First-principles data

With PBE, we obtain for the (001) surface of CeFeNiSi (Cmcm) (4.0 Å film) a largest spin moment on one atom of 0.564 μB.